1. TiSi (titanium monosilicide) (Cmmm), (010) face, 10.3 Å film: LDA (remark: doubtful: it includes the strain energy of another functional's geometry) surface energy σ 1.5 J m-2
2. Ni₃Fe₂Mn (Pmmm), (110) face, 8.1 Å film: MEAM (force field) surface energy σ 1.8 J m-2
3. fcc iridium, (001) face, 13.4 Å film: LDA (remark: doubtful: it includes the strain energy of another functional's geometry) surface energy σ 3.9 J m-2
4. β-elemental tin, (100) face, 8.9 Å film: PBE surface energy σ 0.4 J m-2; vs measured: Sn (I41/amd): mean surface energy = 0.685 J/m² (at the melting point)
5. Ti₂ZrN₂O (I4mm), (110) face, 4.4 Å film: PET-OMat-S (machine-learned potential) surface energy σ 0.9 J m-2
6. CdMgTe2 (P3m1), (11-20) surface, 6.9 Å film: r2SCAN surface energy σ 0.3 J m-2
7. Ba3Al2Si2 (Immm), (010) surface, 7.5 Å film: PBEsol surface energy σ 0.8 J m-2
8. Co₈Nb₃ (C2/m), (100) face, 4.0 Å film: SevenNet-0 (machine-learned potential) surface energy σ 2.4 J m-2
9. marcasite-type ruthenium diphosphide (Pnnm), (100) face, 10.2 Å film: PBEsol surface energy σ 2.8 J m-2
10. C14 Al₂Hf, (101̄0) face, 9.0 Å film: PBE (remark: doubtful: it includes the strain energy of another functional's geometry) surface energy σ 1.8 J m-2
11. fluorite-type plumbous fluoride, (111) face, 10.2 Å film: LDA (remark: doubtful: it includes the strain energy of another functional's geometry) surface energy σ 0.3 J m-2
12. fcc copper, (110) face, 18.9 Å film: PBEsol surface energy σ 1.9 J m-2; vs measured: Cu (Fm-3m): mean surface energy = 1.65 J/m² (solid-vapour)
13. rock-salt TiN (Fm-3m), (001) surface, 8.4 Å film: PBEsol surface energy σ 1.6 J m-2
14. LuMg₃ (Pm3̄m), (111) face, 5.2 Å film: PET-OMat-S (machine-learned potential) surface energy σ 0.7 J m-2
15. ZrHf₂CN₂ (P3̄m1), (101̄0) face, 8.4 Å film: optB88-vdW (remark: doubtful: it includes the strain energy of another functional's geometry) surface energy σ 3.1 J m-2
16. PdNiGeSi (Pmn21), (100) surface, 6.9 Å film: BLYP (remark: doubtful: it includes the strain energy of another functional's geometry) surface energy σ 1.0 J m-2
17. Al₂GaNAs₂ (Imm2), (100) face, 3.8 Å film: r2SCAN+D3(BJ) (remark: doubtful: it includes the strain energy of another functional's geometry) surface energy σ 0.7 J m-2
18. θ-aluminum(III) oxide, (100) face, 5.8 Å film: PBE surface energy σ 0.6 J m-2; vs measured: Al2O3 (phase not stated): mean surface energy = 0.905 J/m² (face)
19. LaGdO₃ (P3m1), (112̄0) face, 5.7 Å film: PET-OMat-S+D3(BJ) (machine-learned potential) surface energy σ 1.4 J m-2
20. Na₆SbBi (P6̄m2), (112̄0) face, 10.7 Å film: PET-MAD-S 1.6+D3(BJ) (machine-learned potential) surface energy σ 0.5 J m-2
21. Al2PAs (R3m), (11-20) surface, 7.9 Å film: LAK (remark: doubtful: it includes the strain energy of another functional's geometry) surface energy σ 0.9 J m-2
22. GaInNSb (P3m1), (112̄0) face, 5.8 Å film: RPBE+D3 (remark: doubtful: it includes the strain energy of another functional's geometry) surface energy σ 0.5 J m-2
23. BiSbSeTe₂ (Cm), (010) face, 6.4 Å film: PBE+D3 (remark: doubtful: it includes the strain energy of another functional's geometry) surface energy σ 0.7 J m-2
24. Ba₂SnO₄ (dibarium stannate) (I4/mmm), (001) face, 20.2 Å film: MACE-MPA-0 (machine-learned potential) surface energy σ 0.5 J m-2